Q: What does r2SCAN+SOC give for Hf2Zr3Fe2 (C2/m)?
A: The orbital moment μ_L of Hf for spins parallel to [1 0 0.12] is -0.013 μB, the orbital moment μ_L of Fe for spins parallel to [1 0 0.12] is 0.024 μB and the orbital moment μ_L of Fe for b-axis magnetisation is 0.024 μB.

Task: estimate the r2SCAN+SOC result for W2CrFe3 (R-3m).
Answer: orbital magnetic moment of tungsten with spins along c 0.002 μB and W orbital magnetic moment (spin quantization axis along a) -0.004 μB

Q: What does r2SCAN+SOC give for WMn2Pd9 (P4/mmm)?
A: The orbital magnetic moment of manganese with spins along c is 0.017 μB and the Mn orbital magnetic moment (spin quantization axis along a) is 0.018 μB.

Q: What does r2SCAN+SOC give for Sc2CoCu (P4/mmm)?
A: The orbital magnetic moment of scandium with spins along c is -0.005 μB and the Sc orbital magnetic moment (spin quantization axis along a) is -0.005 μB.

Q: What does r2SCAN+SOC give for Nb3Co5B2 (P4/mbm)?
A: The orbital magnetic moment of boron with spins along c is 0.001 μB and the B orbital magnetic moment (spin quantization axis along a) is -0.003 μB.

Q: What does r2SCAN+SOC give for Tl2TcBr4Cl2 (C2/m)?
A: The orbital moment μ_L of Tc for spins parallel to [0.86 0 1] is 0.038 μB, the orbital moment μ_L of Br for spins parallel to [0.86 0 1] is 0.002 μB, the orbital moment μ_L of Tc for b-axis magnetisation is 0.000 μB and the orbital moment μ_L of Br for b-axis magnetisation is 0.002 μB.

Q: What does r2SCAN+SOC give for La2Co2P2N (C2/m)?
A: The orbital moment μ_L of La for spins parallel to [−0.85 0 1] is 0.003 μB, the orbital moment μ_L of Co for spins parallel to [−0.85 0 1] is 0.048 μB, the orbital moment μ_L of P for spins parallel to [−0.85 0 1] is 0.001 μB, the orbital moment μ_L of N for spins parallel to [−0.85 0 1] is -0.001 μB, the orbital moment μ_L of La for b-axis magnetisation is 0.007 μB and the orbital moment μ_L of Co for b-axis magnetisation is 0.055 μB.

Q: What does r2SCAN+SOC give for MnFe6Ga (P-6m2)?
A: The orbital magnetic moment of manganese with spins along c is 0.010 μB and the Mn orbital magnetic moment (spin quantization axis along a) is 0.009 μB.

Q: What does r2SCAN+SOC give for C6H16Cl4MnN2 (P21/m)?
A: The Mn orbital moment for magnetization along [3 0 −1] is 0.005 μB and the orbital moment μ_L of Mn for spins parallel to [0.45 0 1] is 0.005 μB.

Q: What does r2SCAN+SOC give for Sc2MnPdC (P4/mmm)?
A: The orbital magnetic moment of manganese with spins along c is 0.006 μB and the orbital moment μ_L of Mn for b-axis magnetisation is -0.001 μB.

Task: estimate the r2SCAN+SOC result for Zr3FeZn2 (Cmmm).
Answer: orbital moment μ_L of Fe for b-axis magnetisation 0.036 μB and orbital magnetic moment of iron with spins along c 0.036 μB

Q: What does r2SCAN+SOC give for Ta6FeAs2 (P-62m)?
A: The orbital magnetic moment of iron with spins along c is 0.030 μB and the Fe orbital magnetic moment (spin quantization axis along a) is 0.032 μB.

Q: What does r2SCAN+SOC give for α-VIr (Cmmm)?
A: The orbital magnetic moment of vanadium with spins along c is 0.010 μB and the orbital moment μ_L of V for b-axis magnetisation is 0.011 μB.

Task: estimate the r2SCAN+SOC result for YFe4Sb2 (P42/mnm).
Answer: orbital magnetic moment of yttrium with spins along c -0.019 μB, orbital magnetic moment of iron with spins along c 0.078 μB, Y orbital magnetic moment (spin quantization axis along a) -0.019 μB and Fe orbital magnetic moment (spin quantization axis along a) 0.082 μB

Q: What does r2SCAN+SOC give for MnCo2ZnN (P4/mmm)?
A: The Zn orbital magnetic moment (spin quantization axis along a) is -0.002 μB.

Task: estimate the r2SCAN+SOC result for NiRhIr2 (Pmm2).
Answer: orbital magnetic moment of nickel with spins along c 0.028 μB and orbital moment μ_L of Ni for b-axis magnetisation 0.025 μB

Task: estimate the r2SCAN+SOC result for TiV (P4/nmm).
Answer: orbital magnetic moment of titanium with spins along c -0.010 μB

Q: What does r2SCAN+SOC give for CsRuCl6 (R-3m)?
A: The orbital magnetic moment of ruthenium with spins along c is 0.019 μB, the Ru orbital magnetic moment (spin quantization axis along a) is 0.015 μB and the Cl orbital magnetic moment (spin quantization axis along a) is 0.006 μB.

Q: What does r2SCAN+SOC give for CrFeB2 (Pmc21)?
A: The orbital magnetic moment of chromium with spins along c is 0.005 μB, the orbital magnetic moment of iron with spins along c is 0.039 μB, the Cr orbital magnetic moment (spin quantization axis along a) is 0.008 μB and the Fe orbital magnetic moment (spin quantization axis along a) is 0.036 μB.

Q: What does r2SCAN+SOC give for Mo2Co3Rh3 (P-6m2)?
A: The Rh orbital magnetic moment (spin quantization axis along a) is 0.006 μB.

Q: What does r2SCAN+SOC give for Ag2FeAlO4 (P-3m1)?
A: The orbital moment μ_L of Fe for spins parallel to [−0.18 −0.35 1] is 0.019 μB and the Fe orbital magnetic moment (spin quantization axis along a) is 0.014 μB.

Q: What does r2SCAN+SOC give for TlGd(PO4)2 (I-4m2)?
A: The orbital magnetic moment of gadolinium with spins along c is 0.014 μB and the Gd orbital magnetic moment (spin quantization axis along a) is 0.013 μB.

Task: estimate the r2SCAN+SOC result for La2Co9Al (Cmmm).
Answer: Al orbital magnetic moment (spin quantization axis along a) -0.004 μB, orbital magnetic moment of lanthanum with spins along c -0.022 μB and orbital magnetic moment of aluminum with spins along c -0.005 μB

Task: estimate the r2SCAN+SOC result for Nb2CoPt (P4/mmm).
Answer: orbital magnetic moment of cobalt with spins along c 0.047 μB, orbital magnetic moment of platinum with spins along c 0.019 μB and Pt orbital magnetic moment (spin quantization axis along a) 0.011 μB

Task: estimate the r2SCAN+SOC result for NiRh2Pt (I-4m2).
Answer: orbital magnetic moment of platinum with spins along c 0.038 μB, Ni orbital moment for magnetization along [110] 0.040 μB and Pt orbital moment for magnetization along [110] 0.040 μB

Q: What does r2SCAN+SOC give for MnZnGa2 (P4/mmm)?
A: The orbital magnetic moment of manganese with spins along c is 0.016 μB and the Mn orbital magnetic moment (spin quantization axis along a) is 0.015 μB.

Q: What does r2SCAN+SOC give for GdNiBi (F-43m)?
A: The Gd orbital moment for magnetization along [1 −1 1] is -0.003 μB and the Gd orbital moment for magnetization along [110] is -0.007 μB.

Q: What does r2SCAN+SOC give for MnPd7Sb2As2 (I4/mmm)?
A: The orbital magnetic moment of manganese with spins along c is 0.013 μB and the Mn orbital magnetic moment (spin quantization axis along a) is 0.013 μB.

Q: What does r2SCAN+SOC give for Ti3MnB4 (Pmmm)?
A: The orbital moment μ_L of Mn for b-axis magnetisation is 0.010 μB and the orbital magnetic moment of manganese with spins along c is 0.010 μB.

Task: estimate the r2SCAN+SOC result for MnInF6 (P-1).
Answer: orbital moment μ_L of Mn for spins parallel to [0.60 1 −0.11] -0.006 μB

Task: estimate the r2SCAN+SOC result for YFe2B2 (I4/mmm).
Answer: orbital magnetic moment of boron with spins along c -0.002 μB, Y orbital magnetic moment (spin quantization axis along a) -0.008 μB and B orbital magnetic moment (spin quantization axis along a) -0.002 μB

Q: What does r2SCAN+SOC give for Fe14RhIr (P4/mmm)?
A: The orbital magnetic moment of rhodium with spins along c is 0.056 μB, the orbital magnetic moment of iridium with spins along c is 0.060 μB, the Rh orbital magnetic moment (spin quantization axis along a) is 0.051 μB and the Ir orbital magnetic moment (spin quantization axis along a) is 0.057 μB.